Simulation summary

HSE predicts that NbCo3Al2 (space group P4/mmm, #123) (remark: doubtful: it includes the strain energy of another functional's geometry) has a formation energy of -0.24 eV per atom.
BEEF-vdW predicts that Ba2Ag3Se2S2 (space group I4/mmm, #139) (remark: doubtful: it includes the strain energy of another functional's geometry) has a formation energy of -0.96 eV per atom.
r²SCAN gives AuAg4In (space group Cmmm, #65) a formation energy of -0.08 eV per atom.
GGA-PBEsol predicts that Ti5Si2N3 (space group Immm) has a formation energy of -1.26 eV per atom.
OFR2 gives ordered Mg0.5Hg0.25Zn0.25S (space group I-42m, #121) (remark: doubtful: it includes the strain energy of another functional's geometry) a formation energy of -1.03 eV per atom.
r²SCAN gives CaAg2S2 (space group P-3m1, #164) a formation energy of -1.05 eV per atom.
r2SCAN+D3(BJ)-ATM gives BGO (Bi4Ge3O12) a formation energy of -1.63 eV per atom.
r2SCAN+rVV10 gives Pd6Ag5Bi (space group Cmmm, #65) a formation energy of -0.13 eV per atom.
SevenNet-0 (machine-learned potential) gives V8Al4CN3 (space group P-3m1, #164) a formation energy of -0.76 eV per atom.
GGA-PBEsol predicts that Cu5Co2PtNi6 (space group Cm, #8) has a formation energy of 0.05 eV per atom.
r²SCAN gives Ta2NbWC4 (space group P4mm) a formation energy of -0.49 eV per atom.
r²SCAN gives CaMgIn (space group Pnma, #62) a formation energy of -0.41 eV per atom.
TM gives CaBiO2I (space group Cmcm, #63) (remark: doubtful: it includes the strain energy of another functional's geometry) a formation energy of -2.00 eV per atom.
optB88-vdW predicts that ScCo2Zn (space group Cmcm, #63) (remark: doubtful: it includes the strain energy of another functional's geometry) has a formation energy of -0.25 eV per atom.
r²SCAN predicts that Y2ScTi3Pt3 (space group Amm2, #38) has a formation energy of -0.91 eV per atom.
GGA-PBEsol gives B8C4Se3S (space group C2) a formation energy of -0.02 eV per atom.
optB88-vdW gives ZrRh6Ge4 (space group P-6m2, #187) (remark: doubtful: it includes the strain energy of another functional's geometry) a formation energy of -0.49 eV per atom.
HSE gives LaBiO4 (space group P2_1/c, #14) a formation energy of -1.99 eV per atom.
HSE gives Cs2SrPb2Se4 (space group C2/m) a formation energy of -1.19 eV per atom.
r²SCAN gives Ag5In2Sn (space group Pmmm, #47) a formation energy of 0.02 eV per atom.
r²SCAN gives In4HfSn2O12 (space group P1, #1) a formation energy of -2.17 eV per atom.
GGA-PBEsol gives AgZn2Ga (space group R3m, #160) a formation energy of -0.01 eV per atom.
GGA-PBEsol gives Au4Cu4Ge (space group I4/mmm, #139) a formation energy of 0.02 eV per atom.
GGA-PBEsol gives ZrAuGa (space group P63mc) a formation energy of -0.68 eV per atom.